Calculated properties

compound & symmetry & case & method & BEEF-vdW formation energy [eV per atom] & BEEF-vdW ensemble standard deviation of the formation energy [eV per atom] & ensemble error estimate for the energy with respect to the mixture of competing phases [meV per atom] & fraction of the ensemble in which it is lower in energy than the mixture of competing phases [%] \\
\hline
Sc2NbWC3H & R3m & compare: mixture & BEEF-vdW & -0.515 & 0.151 & 13 & 28 \\